Q: What does r2SCAN+rVV10 give for Ti6O (10-11) on a CuAl (11-2) substrate?
A: The work of separation is 3.67 J/m², the shortest distance across is 2.40 Å and the contact potential is -0.771 eV.

Task: estimate the r2SCAN+rVV10 result for I4/mcm Pt3Ge(112) on Pnma PtGe(001).
Answer: work of separation 2.67 J/m², shortest distance across 2.38 Å and contact potential 0.359 eV

Task: estimate the r2SCAN+rVV10 with HSE06 band edges result for a rhombohedral BaTiO3 (11-20)/SmSI (0001) heterostructure (remark: 4f levels left out).
Answer: valence offset (film less substrate) -0.342 eV and conduction offset (film less substrate) 0.148 eV

Q: What does r2SCAN give for La on InGaAs2(001)?
A: The interface energy is -3.96 J/m².

Q: What does derived from HSE06 and from an estimate of the branch point (r2SCAN) give for wurtzite SeZn?
A: The shifted height of the branch point above the valence-band top is 1.467 eV.

Task: estimate the r2SCAN+rVV10 result for Pm-3m TbMg(100) on Fm-3m TaN(100), fit 2.
Answer: work of separation 2.51 J/m², shortest distance across 2.20 Å and contact potential -0.208 eV

Task: estimate the r2SCAN+rVV10 with HSE06 band edges result for a MgO (100)/BaZrO3 (100) heterostructure.
Answer: valence offset (film less substrate) 0.255 eV and conduction offset (film less substrate) 2.27 eV

Task: estimate the r2SCAN+rVV10 result for monoclinic Al2O3 (100) on a PbZrO3 (001) substrate.
Answer: work of separation 1.90 J/m², shortest distance across 1.87 Å and interface dipole 1.27 eV

Q: What does r2SCAN+rVV10 give for rhombohedral Ga2O3 (0001) on a HfS2 (0001) substrate?
A: The work of separation is 0.437 J/m², the shortest distance across is 2.70 Å and the interface dipole is 0.623 eV.

Task: estimate the r2SCAN+rVV10 result for BaAg2 (011) on a NdB6 (111) substrate.
Answer: work of separation 1.14 J/m², shortest distance across 2.33 Å and contact potential -1.79 eV

Q: What does r2SCAN+rVV10 with HSE06 band edges give for an AlN (10-10)/trigonal SiO2 (10-10) heterostructure, lattice match 2?
A: The valence offset (film less substrate) is 1.92 eV and the conduction offset (film less substrate) is -0.296 eV.

Q: What does r2SCAN+rVV10 with HSE06 band edges give for a hexagonal MoS2 (0001)/LiF (100) heterostructure?
A: The valence offset (film less substrate) is 3.57 eV and the conduction offset (film less substrate) is -6.83 eV.

Task: estimate the r2SCAN+rVV10 result for TbMg (110) on an InS (100) substrate (remark: this method failed a lab check: work of separation).
Answer: work of separation 2.07 J/m²

Task: estimate the r2SCAN+rVV10 result for Ta5N6 (10-12) on a Ni3C (01-12) substrate.
Answer: work of separation 3.37 J/m², shortest distance across 1.80 Å and contact potential -1.15 eV

Q: What does r2SCAN+rVV10 give for rhombohedral Sb2Se3?
A: The net magnetic moment is 0.00 μB/atom.

Q: What does r2SCAN+rVV10 with HSE06 band edges give for an AgInSe2 (110)/RbNdS2 (10-14) heterostructure, lattice match 2 (remark: 4f levels left out)?
A: The valence offset (film less substrate) is 0.807 eV and the conduction offset (film less substrate) is -1.39 eV.

Task: estimate the r2SCAN+rVV10 with HSE06 band edges result for Fm-3m Rh(110) on P-1 Mg2V2O7(001) (remark: this method failed a lab check: a barrier's change between two metals on one substrate).
Answer: electron barrier 0.456 eV and hole barrier 3.77 eV

Task: estimate the r2SCAN+rVV10 result for Au (111) on a Pt (111) substrate.
Answer: work of separation 2.95 J/m², shortest distance across 2.66 Å and contact potential -0.562 eV

Q: What does r2SCAN+rVV10 give for Pt (111) on a NiMnSb (110) substrate, lattice match 4?
A: The work of separation is 3.64 J/m², the shortest distance across is 2.53 Å and the contact potential is 1.32 eV.

Task: estimate the r2SCAN+rVV10 with HSE06 band edges result for a MoO3 (100)/WS2 (0001) heterostructure.
Answer: valence offset (film less substrate) -2.36 eV and conduction offset (film less substrate) -0.664 eV

Q: What does r2SCAN+rVV10 give for P-4m2 Ga2AsP(112) [zincblende (110)] on Pcca BiGaO3(001)?
A: The work of separation is 1.09 J/m², the shortest distance across is 1.92 Å and the interface dipole is 0.288 eV.

Q: What does r2SCAN+rVV10 give for the Sc2O3 (110)–Pd (111) interface (remark: this method failed a lab check: a work of adhesion's change between two substrates)?
A: The work of separation is 1.39 J/m², the work of adhesion (at most twice the metal's surface energy) is 1.39 J/m² and the contact angle is 105 degrees.

Q: What does r2SCAN+rVV10 give for ErAs (100) on a ScN (100) substrate?
A: The shortest distance across is 2.36 Å and the interface dipole is 0.622 eV.

Q: What does r2SCAN+rVV10 give for TiRu (110) on a SiGe (110) substrate (remark: this method failed a lab check: work of separation)?
A: The work of separation is 3.63 J/m².